formula  system  functional  distance from the antimony centre to a ligand hydrogen atom [Å]  distance from the antimony centre to a ligand carbon atom [Å]  bond angle ∠(C–Sb–C) [deg]  minimum bond angle θ(C–Sb–H) [deg]  largest carbon–antimony–hydrogen bond angle [deg]
gaseous SbH(iPr)2⁺  doublet, cation of: hydridodiisopropylantimony  ωB97X-D3(BJ)  1.687  2.139  113  105  106